Calculated properties

Task: estimate the hybrid DFT (HSE06) result for the (010) surface of PtSi2 (space group Pnnm) (12.0 Å film).
Answer: calculated E<sub>gap</sub> 0.0 eV